Calculated properties

Calculations on the (201̄) facet of Tl₂Cu₂ZrTe₄ (C2/m) with r2SCAN+rVV10 yield a surface energy σ of 0.32 J/m^2.